Computed values

BiTl2FeO6 (R3) was studied in PBEsol+U (remark: not the ground state), where its calculated band gap equals 0.74 eV.